Simulation summary

According to r²SCAN+rVV10 on r²SCAN geometries, the recoil ejection of ZrBr2 from the surface of monoclinic ZrO₂(1̄11), initially bare, with O replaced by 2 Br at 5.3 per nm² (kick along the outward normal to the group ZrBr2 as a whole, which has 2 Zr-O and 2 Zr-Br bonds to the surface and whose Zr lies 1.93 Å below the highest atom, 1.33 nm² cell at 0 K) (remark: not checked against measurements) has a neutral ZrBr₂ removal energy at frozen geometry of 11.38 eV.
At the RPBE//rev-vdW-DF2 level, the elementary step CH₃OH* → CH₃* + OH* on the Ir(111) surface precovered by acetylacetonate (1.9 per nm²) (1.61 nm² cell, acac: acetylacetonate) (remark: not checked against measurements) shows an energy of reaction with all species adsorbed separately of -0.20 eV.
At the HISS level, Fe incorporated on the Hf sublattice in hafnium zirconium oxide HfZrO₄ in Pc, No. 7 (net spin 5 μB at charge +1 and 6 μB at charge 0) (remark: the same atoms are lower as another defect; the spin is unsure; the host also self-traps holes; such barriers missed their lab check, and real ones can be far lower) shows a classical hole trapping barrier from configuration-coordinate potential energy curves, defect charge 0 before capture of 0.02 eV and a Marcus hole-capture barrier, q = 0 of 0.04 eV.
According to RPBE on r²SCAN geometries, Zn at an interstitial site in hexagonal Zr in P6₃/mmc, No. 194 (remark: not checked against measurements) has a heat of solution of Zn from bulk zinc of 1.75 eV.
At the HSE06 on r²SCAN+rVV10 geometries level, Zn-Sn co-doped h-BN-like GaN (16.7% Zn, 16.7% Sn of cation sites), constrained to be planar (stress-free, one quasi-random Ga32Zn8Sn8N48 cell) (remark: not checked against measurements) shows an energy relative to the wurtzite-type (B4) structure of 392.6 meV per formula unit.
At the rev-vdW-DF2//r²SCAN+rVV10 level, the reaction GeH4(g) + NH2* → NH(GeH3)* + H2(g) (exchange with a surface group; the two bonds swap partners) at a surface Ga atom on otherwise clean GaN(10-10) (a neighbouring N bears H, 1.32 nm² cell) (remark: not checked against measurements) shows a reaction barrier starting from an intermediate, E_act of 0.94 eV, an apparent barrier referenced to separated reactants of -0.03 eV and a reverse reaction barrier measured from an intermediate of 0.84 eV.
According to optB88-vdW on rev-vdW-DF2 geometries, an ordered monolayer of the carboxylic acid C7H6O2 (R-COOH → RCOO* + H*, R = phenyl, H* on a surface anion) on clean rutile GeO₂ (110) surface (remark: not checked against measurements; sensitive to the slab's thickness; a small difference, which magnifies errors) has an incremental reaction energy per added molecule (2.80 → 3.74 nm⁻², negative if exothermic) of -2.3 eV and an incremental reaction energy per added molecule (3.74 → 4.20 nm⁻², negative if exothermic) of -1.6 eV.
At the transition-state theory on r²SCAN+rVV10 with PBEsol's prefactor level, a single Ge adatom on W(211) (remark: this method missed its lab check on barriers; the program warned about an electronic state; the slab's magnetism may be an artefact) shows a jump rate per path in the next-easiest direction after the easiest at 25 °C of 2.3e-15 s⁻¹, a jump rate per path in the next-easiest direction after the easiest at 100 °C of 6.3e-10 s⁻¹, a jump rate per path in the next-easiest direction after the easiest at 250 °C of 0.0010 s⁻¹ and a jump rate per path in the next-easiest direction after the easiest at 400 °C of 2.8 s⁻¹.
At the PBEsol level, the band of the Ti-O stretch of O bonded to Hf and Ti (mixed with the bend of OH bonded to two Hf; one mode per cell) at the reacting site after the step O-H* + TiCl4 → O-TiCl3* + HCl on hydroxylated m-HfO₂(1̄11) with 2.3 terminal and 2.3 bridging OH groups per nm² (1.3 nm² cell) (remark: the product may have lower forms) shows a mean length of the bonds involved in the stretch of 1.737 Å.
At the HSE06 on r²SCAN geometries level, an O atom (bonded to 2 Ga and 2 Zn at 1.90 to 2.18 Å) in amorphous indium gallium zinc oxide with an atomic ratio of In:Ga:Zn = 2:3:1 (defect-free, quenched sample 4) (remark: such values missed their lab check; a learned potential made the glass) shows a ¹⁷O quadrupole coupling constant (C_Q) of 3.53 MHz.
According to ωB97X-D3(BJ), the product complex of the gas-phase ligand exchange SiH(CH3)2(N(CH3)2) + Al(CH3)3 → Si(CH3)3(N(CH3)2) + AlH(CH3)2 (singlet) has an entropy difference ΔS vs. free reactants (298 K, 1 bar) of -219.1 J/(mol K), a d(N–Al) of the additional bond between the reactants of 2.07 Å, a N-Al MBO (additional reactant–reactant bond) of 0.45 and a net Hirshfeld charge on the first reactant moiety of 0.18 e.
At the ωB97M-V/SMD//B3LYP-D4 level, the wet-etch step in which aqueous F⁻ breaks the Si-O bond of the SiO₂ cluster model Si(OSiH₃)(OH)₂-OSiH₃ (no further explicit waters, etchant at 1 mol/L, associative path) (remark: this method missed its lab check; the change with temperature is unreliable; with so few waters the barrier may be far off) shows a Gibbs energy of activation at 80 °C taken as the largest increase from the reactants or any preceding minimum of 43.1 kJ/mol and a log₁₀(k_TST/s⁻¹) per bond (80 °C, [etchant] = 1 M) of 6.5.